{"compound": "tetragonal tantalum trialuminide", "space_group": "I4/mmm", "system": "D0₂₂ structure, equibiaxial tension in (100), normal direction relaxed", "method": "r²SCAN", "biaxial elastic modulus M at small strain [GPa]": 298}